hexagonal gallium nitride, (Fe_Ga + Li_Ga) complex, charge -2, spin 5/2, about Cs symmetry, nucleus: N with 3 Ga at 1.93 to 1.94 Å and 1 Fe at 2.02 Å, 2.02 Å from the atom with the most spin | HSE06 | net p spin on the atom (in its PAW sphere): 0.084 electrons
In-Ga-Zn oxide (amorphous, 4:1:1 metal atomic ratio), Ga atom (neighbours O at 1.83, 1.89 and 1.91 Å; H at 1.60 Å; nearest metal Zn at 2.84 Å; 1.6 Å from the defect) at interstitial H (charge -1; as H on metal; nearest metals Ga at 1.6 Å, Zn at 1.8 Å, In at 2.5 Å, Zn at 2.7 Å and Ga at 3.1 Å) | r2SCAN (remark: such values missed their lab check; a learned potential made the glass; usually not the lowest form at this charge; includes a lasting rearrangement of the glass) | quadrupole coupling C_Q of ⁷¹Ga: 31.2 MHz | field-gradient asymmetry η: 0.17